product complex for the gas-phase ligand-exchange reaction GeCl4 + In(CH3)3 → GeCl3CH3 + In(CH3)2Cl, singlet; ωB97X-D3(BJ); In-Cl distance (bond that the reaction forms) 2.40 Å; In-Cl Mayer bond order (bond that the reaction forms) 0.80
reactant complex (RC) for the ligand-exchange reaction InHCl2 + AlH3 → InH2Cl + AlH2Cl in the gas phase, singlet; ωB97X-D3(BJ); In-Cl distance (bond that the reaction breaks) 2.30 Å; In-Cl Mayer bond order (bond that the reaction breaks) 1.02; Al-H distance (bond that the reaction breaks) 1.76 Å; Al-H Mayer bond order (bond that the reaction breaks) 0.52; In-H distance (bond that the reaction forms) 1.90 Å; In-H Mayer bond order (bond that the reaction forms) 0.42
ligand-exchange intermediate for WOCl4(g) + In(CH3)3(g) → WO(CH3)Cl3(g) + In(CH3)2Cl(g), singlet, with both the old and the new bonds; ωB97X-D3(BJ); In-Cl distance (bond that the reaction forms) 2.54 Å; In-Cl Mayer bond order (bond that the reaction forms) 0.38